We ran r2SCAN on TaV3CN (space group No. 44) (on the lattice of TaMo3CN) and found that its mean nearest-neighbour distance is 1.940 Å and its ⟨dNN⟩ (V site, 3-fold coordination) is 2.081 Å.
When NaBaYWO6 (space group No. 216) is calculated with HSE06, the volume is 14 A^3/atom.
When InAl3Se4 (space group P63mc) is calculated with LDA (remark: doubtful: it includes the strain energy of another functional's geometry), the ΔEf is -0.6 eV/atom.
We ran r2SCAN on parascandolaite (potassium magnesium fluoride) (+2.25% shear strain between [001] and [110]) and found that its mean nearest-neighbour distance is 2.145 Å, its minimum first-shell distance around Mg is 1.985 Å and its maximum distance from Mg to its first-shell neighbors is 1.985 Å.
We ran r2SCAN on NbVCo10 (space group No. 12) (remark: doubtful) and found that its DOS near EF (about ±0.4 eV) is 0.825 states/eV per atom, its spin polarization near EF is -56.09 %, its highest Gamma-point phonon wavenumber of the calculated cell is 280.7 1/cm, its maximum local spin moment is 1.787 Bohr magnetons and its mixing energy relative to VCo5 and NbCo5 in the Cmmm structure is 10.16 meV per atom.
We ran PET-OMAD-S (machine-learned potential) on wolframite-type magnesium molybdate and found that its lowest optical phonon frequency at Γ (imaginary shown as negative) is 106.5 1/cm.
When GaAl2BSb4 (space group No. 6) is calculated with DD-RSH-CAM, the calculated Eg is 0.7 eV.
We ran PBEsol on Y3Ga5O4 (space group No. 5) and found that its DOS near EF (about ±0.4 eV) is 0.294 states/eV per atom.
When NiAu2Ag (space group No. 8) is calculated with r2SCAN, the DOS near EF (about ±0.4 eV) is 0.796 states/eV per atom, the shear modulus (VRH average) is 28.88 GPa, the E_VRH is 81.34 GPa, the highest Gamma-point phonon wavenumber of the calculated cell is 197.7 1/cm, the VRH Poisson's ratio is 0.408 and the polycrystalline longitudinal sound velocity is 3.551 km s⁻¹.
We ran r2SCAN on NiCu3 (space group Pmmm) and found that its electron-phonon coupling constant λ is 0.094 and its electronic mean free path at T = 300 K is 31.81 nm.
We ran PET-OMAD-S (machine-learned potential) on LaAlO3 (LAO) (space group No. 74) (on the lattice of YAlO3) and found that its lowest optical phonon frequency at Γ (imaginary shown as negative) is -59.00 1/cm.
When CaAl2O4 (monocalcium aluminate) (space group No. 227) is calculated with PBEsol (remark: without LO-TO splitting), the highest-frequency Γ mode without LO–TO splitting is 750 1/cm.
When BeTe (space group F-43m) (+1% uniaxial strain along [001]) is calculated with r2SCAN, the orientation-averaged phonon thermal conductivity at 300 K is 76.39 W/mK, the phonon thermal conductivity κph in the plane normal to c at 300 K is 76.62 W/mK, the lattice thermal conductivity in the c direction at 300 K is 75.92 W/mK and the orientation-averaged phonon thermal conductivity at 300 K for isotopically pure material is 150.5 W/mK.
We ran r2SCAN on W2TaAl3 (space group No. 65) and found that its DOS near EF (about ±0.2 eV) is 0.470 states/eV per atom.
When SiSTe (space group No. 14) is calculated with r2SCAN+D3(BJ), the electron band mass is 0.58 m₀.
When Mg2Cd3SSe4 (space group No. 160) (+1.5% biaxial strain in the (0001) plane, other dimensions held) is calculated with r2SCAN, the E(ε) − E(0) is 4.438 meV per atom and the mean in-plane stress σ∥ (positive = tensile) is 1.696 GPa.